Simulation summary

Q: What does DFT-LDA give for Sb-site Te (TeSb) in wurtzite indium antimonide (25% Te doping)?
A: The calculated gap between filled and empty levels is 0.000 eV.

Q: What does SevenNet-0 (machine-learned potential) give for a (100) slab of GaNO$_{4}$ (I$\bar{4}$) (4.5 Å thick film)?
A: The surface energy is -0.73 J/m².

Task: estimate the WC result for Hf-site vanadium in ordered Hf$_{0.2}$Zr$_{0.8}$O$_{2}$ (I4/m) (sublattice concentration 1/4).
Answer: net spin moment of the cell 1 μB and largest spin moment on one atom 1.061 μB

Q: What does SCAN give for a neutral Li interstitial (Li$_{i}$) in lithium aluminum disulfide (P3m1) (36-atom cell, μ$_{i}$ = μ$_{i}$(pure element)) (remark: doubtful: it includes the strain energy of another functional's geometry)?
A: The formation energy is -0.01 eV.